Computed values

- NiAs-type IrSn [P63/mmc], Ir and Sn on each other's sites, charge: 0: DFT-r2SCAN swap energy ΔE_swap for two nearby atoms 3.07 eV
- FeCoAl12 [Amm2], single Co ↔ Fe site swap, charge: 0: DFT-r2SCAN swap energy ΔE_swap for two nearby atoms 0.00 eV
- Sb2TeSe2 [R3m], single Sb ↔ Te site swap, charge: 0: r2SCAN+rVV10 swap energy ΔE_swap for two nearby atoms 0.97 eV
- Ta3W [Immm], single Ta ↔ W site swap, charge: 0: DFT-r2SCAN swap energy ΔE_swap for two nearby atoms 0.11 eV
- LaNiSi2 [Cmcm], single Ni ↔ Si site swap, charge: 0: DFT-r2SCAN swap energy ΔE_swap for two nearby atoms 0.71 eV
- Ca11Al14O32 [C2], single Al ↔ Ca site swap, charge: 0: DFT-r2SCAN swap energy ΔE_swap for two nearby atoms 2.67 eV
- SnTaS2 [P6_3/mmc], single Sn ↔ Ta site swap, charge: 0: DFT-r2SCAN swap energy ΔE_swap for two nearby atoms 6.06 eV
- MgZr2F10 [C2/c], single Mg ↔ Zr site swap, charge: 0: DFT-r2SCAN swap energy ΔE_swap for two nearby atoms 1.21 eV